According to GGA-PBE, monoclinic Ir₂PtCuAl₄ (Pm, No. 6) (+2% [100] uniaxial strain) has an a of 5.486 angstrom, a unit-cell parameter b of 2.909 angstrom, a cell length c of 7.613 angstrom, a density of 10.79 g/cc, an average nearest-neighbor distance ⟨d_NN⟩ of 2.576 angstrom and a minimum first-shell distance around Cu of 2.616 angstrom.